## MgGa2S4 in I-4, #82
r2SCAN meta-GGA results
net magnetic moment μ: 0.00 μB/atom

## Na4FeAu3O8 in C2/m, #12
r2SCAN+U results
net magnetic moment μ: 0.00 μB/atom